## LaSF (space group P-6m2), (11-20) facet, 12.3-Å-thick slab
r²SCAN results
E_surf: 0.93 J m⁻²

## SrCa2Te3 (space group P-3m1), (10-10) facet, 11.8-Å-thick slab
GGA-PBEsol results
calculated electronic band gap: 0.72 eV

## Ir4Zn5 (space group I4/mmm), (110) facet, 5.6-Å-thick slab
r²SCAN results
mean distance to the closest neighbouring atom: 2.578 Å
slab thickness between the outermost nuclei: 4.392 Å
minimum distance between any two atoms: 2.522 Å

## Sr2Pt4Ga3Sn (space group P-4m2), neutral Sn self-interstitial (Sn_i), 30 atoms per supercell
r2SCAN+D3(BJ) results
remark: doubtful: a label or description may not fit the structure that was computed
density of states within about 0.4 eV of the Fermi energy: 0.406 states/eV per atom

## CoTeBr (space group C2/m), neutral Co self-interstitial (Co_i), relative to the pure elements, supercell of 36 atoms
TM results
remark: doubtful: it includes the strain energy of another functional's geometry
ΔEf: 1.50 eV

## MgZrRh (space group Pnma), (001) facet, 12.2-Å-thick slab
GGA-PBEsol results
WF: 3.55 eV

## MnFe2F8 (space group I-42m), (101) facet, 8.7-Å-thick slab
HSE06 results
remark: not the ground state
maximum spin magnetic moment on a single atom: 4.404 μ_B

## SrPtH4 (space group Immm), (001) facet, 10.5-Å-thick slab
HSE06 results
calculated electronic band gap: 2.89 eV

## Na2CN2 (space group C2/m), (010) facet, 14.8-Å-thick slab
r2SCAN+rVV10 results
EA: 1.25 eV

## InGa5Sb6 (space group R3), neutral antisite In on the Ga sublattice (In_Ga) (site 2 of 3), 24 atoms per supercell
HSEsol+SOC results
calculated occupied-unoccupied gap: 0.116 eV

## Y8InSe4 (space group I4/m), (101) facet, 3.8-Å-thick slab
r²SCAN results
WF: 3.30 eV

## LaFePtB2 (space group F222)
SevenNet-l3i5 (machine-learned potential) results
cell volume per atom: 15.4 Å³/atom

## Ba2Pt5Cu5 (space group Pmmm), neutral vacant Pt site (Va_Pt) (next to 4 Cu and 4 Pt), relative to the pure elements, supercell of 24 atoms
PET-OMat-S (machine-learned potential) results
ΔEf: 1.64 eV

## SrV3O8 (space group C2/m)
HSE06 results
remark: doubtful
calculated electronic band gap: 1.79 eV

## La2NiCuGe4 (space group C2)
r²SCAN results
lattice parameter a: 4.349 Å
b lattice parameter: 17.02 Å
cell parameter along the c axis: 4.256 Å

## Hf6RhSn2 (space group P-62m), Sc substituting for Hf (Sc_Hf) (13-fold site), 1 out of 18
HSE06 results
ΔE_sub: -0.22 eV